| formula | case | functional | remark | initial-state In 1s core-level binding energy shift relative to the In average in the defect-free film [eV] | defect-induced initial-state shift in the In 1s binding energy of the same atom [eV] |
|---|---|---|---|---|---|
| amorphous InGaZnO4 cooled from the melt at 270 K/ps | In atom (bonded to 6 O; 3.99 Å from the defect) at an O vacancy holding one H (charge +1; as H on metal; the missing O was bonded to 1 In, 1 Ga and 2 Zn; nearest metals Zn at 1.6 Å, In at 2.2 Å, Zn at 2.6 Å, Ga at 3.1 Å and In at 3.4 Å) | r2SCAN | not checked against measurements; a learned potential made the glass; includes a lasting rearrangement of the glass; without the cell's charged background, about 0.2 eV higher per unit of positive charge; with the core hole its sign may differ | 0.00 | -0.06 |
| amorphous In-Ga-Zn oxide (In:Ga:Zn = 4:2:3) | In atom (bonded to 4 O; to 5 O without the defect; 3.92 Å from the defect) at an O vacancy (charge +2; the missing O was bonded to 2 In, 1 Ga and 1 Zn; nearest metals Zn at 1.8 Å, Ga at 2.5 Å, In at 2.6 Å, In at 2.7 Å and Zn at 3.5 Å) | r2SCAN | not checked against measurements; a learned potential made the glass; the structure isn't a minimum in HSE06; without the cell's charged background, about 0.2 eV higher per unit of positive charge; with the core hole its sign may differ | 0.40 | 0.38 |
| amorphous In-Ga-Zn oxide (In:Ga:Zn = 5:1:3) | In atom (bonded to 5 O; 3.69 Å from the defect) at an O vacancy (charge +2; the missing O was bonded to 3 In and 1 Zn; nearest metals In at 2.3 Å, In at 2.3 Å, Zn at 2.6 Å, In at 2.6 Å and In at 3.7 Å) | r2SCAN | not checked against measurements; a learned potential made the glass; without the cell's charged background, about 0.2 eV higher per unit of positive charge; with the core hole its sign may differ | -0.13 | 0.20 |
| amorphous multicomponent oxide with In, Ga and Zn cations in a mole ratio of 3:1:2 | In atom (bonded to 5 O; 2.70 Å from the defect) at interstitial H (charge +1; as a hydroxyl; nearest metals Zn at 2.4 Å, In at 2.7 Å, In at 2.7 Å, In at 2.7 Å and Ga at 3.4 Å) | r2SCAN | not checked against measurements; a learned potential made the glass; without the cell's charged background, about 0.2 eV higher per unit of positive charge; with the core hole its sign may differ | 0.32 | 0.12 |
| amorphous In-Ga-Zn oxide (In:Ga:Zn = 4:1:1) | In atom (with a share of the trapped electrons; neighbours O at 2.07, 2.21, 2.21, 2.38 and 2.42 Å; nearest metal Ga at 2.86 Å; 1.81 Å from the defect) at an O vacancy holding one H (charge -1; as H on metal; the missing O was bonded to 4 In; nearest metals Ga at 1.7 Å, In at 1.7 Å, In at 1.8 Å, In at 3.2 Å and Zn at 3.6 Å) | r2SCAN | not checked against measurements; a learned potential made the glass; it may ionize in a larger cell; metals trap two of the electrons, and in HSE06 such forms are almost never as stable as charge +1; without the cell's charged background, about 0.2 eV higher per unit of positive charge; with the core hole its sign may differ | 0.38 | 0.81 |
| amorphous In2O3 | In atom (bonded to 5 O; 2.14 Å from the defect) at an O vacancy (charge +2; the missing O was bonded to 4 In; nearest metals In at 2.1 Å, In at 2.2 Å, In at 2.3 Å, In at 2.7 Å and In at 3.5 Å) | r2SCAN | not checked against measurements; a learned potential made the glass; the structure isn't a minimum in HSE06; includes a lasting rearrangement of the glass; without the cell's charged background, about 0.2 eV higher per unit of positive charge; with the core hole its sign may differ | 0.34 | 0.39 |